Simulation summary

Task: estimate the DFT (r2SCAN) result for an In atom (neighbours O at 2.13, 2.18, 2.19, 2.21 and 2.22 Å; nearest metal Zn at 3.12 Å; 2.1 Å from the defect) at an O vacancy (charge +1; the missing O was bonded to 1 In, 1 Ga and 2 Zn; nearest metals Ga at 1.8 Å, In at 2.1 Å, Zn at 2.3 Å, Zn at 2.5 Å and In at 3.6 Å) in a-InGaZnO4 (cooling rate 270 K/ps) (remark: a learned potential made the glass; this form is never the stable one in HSE06).
Answer: s-projected atomic spin population (PAW sphere) 0.023 electrons, p component of the local spin magnetization in the PAW sphere 0.024 electrons and d spin density integrated over the atom's PAW sphere 0.010 electrons

Q: What does LAK on r2SCAN geometries give for a Ga atom (neighbours O at 1.86, 1.87, 1.92, 1.92 and 2.23 Å; nearest metal Ga at 2.99 Å; 4.56 Å from the defect) at an O vacancy (charge +1; the missing O was bonded to 3 Ga; nearest metals Ga at 1.9 Å, Ga at 2.2 Å, Ga at 2.3 Å, Ga at 3.3 Å and Ga at 3.4 Å) in Ga2O3 with an amorphous structure (remark: a learned potential made the glass; this form is never the stable one in HSE06)?
A: The s-projected atomic spin population (PAW sphere) is 0.001 electrons, the p component of the local spin magnetization in the PAW sphere is 0.000 electrons and the d spin density integrated over the atom's PAW sphere is 0.000 electrons.

Q: What does DFT (r2SCAN) give for a Ga atom (neighbours O at 1.81, 1.81 and 1.86 Å; nearest metal In at 2.83 Å; 3.08 Å from the defect) at an O vacancy holding one H (charge 0; as H on metal; the missing O was bonded to 3 Ga; nearest metals Ga at 1.8 Å, Ga at 2.0 Å, Ga at 2.3 Å, In at 2.9 Å and Zn at 3.1 Å) in amorphous In-Ga-Zn oxide (In:Ga:Zn = 1:4:1) (remark: a learned potential made the glass; the structure isn't a minimum in HSE06; this form is never the stable one in HSE06)?
A: The s-projected atomic spin population (PAW sphere) is 0.014 electrons, the p component of the local spin magnetization in the PAW sphere is 0.040 electrons and the d spin density integrated over the atom's PAW sphere is 0.016 electrons.